{"compound": "Al2Pt3Rh", "space_group": "Pmc21", "method": "r2SCAN", "Rh-4d N(EF) per eV per Rh atom": 0.89, "Pt-5d N(EF) per eV per Pt atom": 0.33, "Al-3p N(EF) per eV per Al atom": 0.15}
{"compound": "Pt2Y3Ge3", "space_group": "Cmcm", "method": "r2SCAN", "absorption cross section per unit volume of a small sphere in water from 400 to 700 nm [μm²/μm³]": 14, "absorption cross section per unit volume of a small sphere in water from 700 to 1350 nm [μm²/μm³]": 5.7}
{"compound": "Ir3Hf5", "space_group": "P6122", "system": "193Ir Mössbauer spectroscopy", "method": "r2SCAN", "average isomer shift relative to Ir metal [mm/s]": 2.03}
{"compound": "TcRb2H9", "space_group": "P-62m", "method": "r2SCAN", "density of states effective mass for electrons [m_e]": 8.8, "Nc at room temperature [cm^-3]": 6.6e+20, "ΔE to next CB [eV]": 0.01, "hole effective mass [m_e]": 12, "effective hole mass for density of states calculations [m_e]": 13, "effective density of states in the valence band at room temperature [cm^-3]": 1.1e+21}